{"formula": "vacant Si site on the Si–W-terminated (103) surface of the C11b phase of WSi2", "case": "ideal cut", "xc": "r2SCAN", "remark": "not checked against measurements; this ideal face wouldn't be stable in equilibrium", "Vineyard attempt frequency along [010] [THz]": 11, "TS imaginary frequency, magnitude, [010] direction [THz]": 3.4}